Simulation summary

formula & space group & case & method & result \\
\hline
4H-CSi & - & Si$_{C}$–F$_{C}$, 4H polytype, charge 0, spin 1/2, on the quasi-cubic site of C and the quasi-cubic site of C, about C1 symmetry, nucleus: C with 4 Si at 1.86 to 1.91 Å, 1.86 Å from the atom with the most spin & HSE06 & isotropic ¹³C hyperfine coupling a 42.2 MHz; axial ¹³C hyperfine coupling b (A∥ = a + 2b) 4.42 MHz; net spin on the atom (in its Voronoi cell) 0.064 electrons; net s spin on the atom (in its PAW sphere) 0.006 electrons; net p spin on the atom (in its PAW sphere) 0.018 electrons \\
cubic C & Fd-3m & Au$_{C}$, charge +1, spin 1, about C3v symmetry, nucleus: C with 3 C at 1.50 Å and 1 Au at 1.90 Å, 1.9 Å from the atom with the most spin & DD-PBE0 on HSE06 geometries & isotropic ¹³C hyperfine coupling a -3.18 MHz; axial ¹³C hyperfine coupling b (A∥ = a + 2b) -1.29 MHz; net spin on the atom (in its Voronoi cell) -0.003 electrons \\